Computed values

tungsten on the gallium site with added hydrogen near the interface of a-SiO2 on a-InGaZnO4 (z = 0.3 Å into amorphous InGaZnO4, with z = 0 at interface 1) was studied in r2SCAN (remark: one site in one model; the passivant doesn't stay bonded at the defect; an unsure charge correction; its depth differs with its charge; not checked against measurements), where its Eb (positive if bound) vs. interstitial H 6.0 Å into amorphous InGaZnO4, EF at the valence band maximum of amorphous InGaZnO4 equals 0.02 eV and its binding energy (positive if bound) relative to interstitial H 6.0 Å into the amorphous InGaZnO4, Fermi level at mid-gap of amorphous InGaZnO4 equals 0.02 eV.